Simulation summary

[r2SCAN+rVV10] B solute at the Mo(110)∥BLG coincidence-lattice interface, solute coverage of one atom per 1.12 nm², surface unit cells matched 16:22, relative rotation 6.2°, -0.1% and -2.6% strain on graphene (remark: not checked against measurements; an idealized interface, with no sites tried inside the graphene): segregation energy from an interstitial site in bulk Mo (negative if bound) (most stable site) = -2.15 eV